Calculated properties

## 3C-SiC (F-43m), Ru on Si's site, 3C polytype, charge +1, spin 1/2, about D2d symmetry, nucleus: Ru with 4 C at 1.96 Å, part of the defect and with the most spin
PBEsol on HSE06 geometries results
net spin on the atom (in its Voronoi cell): 0.551 electrons